## dehydrated amorphous SiO2 with strained, exposed Si sites and 1.4 free OH/nm², surface Si atom (bonded to H and 3 O; 1.4 Å below the adsorbate-free surface's top heavy atom) beside reacted SiHMe3 (split into C3H9Si (on O) and H (on Si)), coverage 0.69 per nm²
r2SCAN on r2SCAN+rVV10 geometries results
remark: one small patch, and a learned potential made the glass; the surface is metastable, as it has a lower form; other products may be lower
Bader charge on Si in the ground state: 3.10 e
final-state Bader charge of Si, including the core-hole charge: 3.08 e

## Si(100)-(2×1), with one H on each dimer atom, Si atom (in Cl2HSi; bonded to H and 2 Cl, and to Si of the surface) of the adsorbed product of the step Si-H* + SiHCl3 → Si-SiHCl2* + HCl, coverage 0.85 per nm²
r2SCAN on r2SCAN+rVV10 geometries results
remark: the product may have lower forms
Bader charge on Si in the ground state: 1.84 e
final-state Bader charge of Si, including the core-hole charge: 1.17 e
ΔN_Bader of the adsorbate (core-hole state minus ground state, overestimates charge transfer): 0.63

## CoSi2(111) (bare, Si-Co-Si termination), surface Si atom (bonded to 4 Co and Si, and to Ti of the adsorbate; 1.5 Å below the adsorbate-free surface's top heavy atom) beside reacted TiCl4 (split into Cl3Ti (on Co and Si) and Cl (on Co and Si)), coverage 0.91 per nm²
r2SCAN on r2SCAN+rVV10 geometries results
remark: other products may be lower
Bader charge on Si in the ground state: 0.63 e
final-state Bader charge of Si, including the core-hole charge: -0.42 e

## beta-Si3N4 (space group P63/m), P on Si's site, charge -1
r2SCAN results
QTAIM charge of a single Si atom 3.6 Å away from the defect centre: 3.07 e
QTAIM charge of a single N atom 3.7 Å away from the defect centre: -2.32 e
QTAIM charge of a single N atom 4.0 Å away from the defect centre: -2.32 e
N Bader charge (mean of 2 atoms, 4.8 Å from defect centre): -2.32 e
QTAIM charge of a single N atom 5.1 Å away from the defect centre: -2.32 e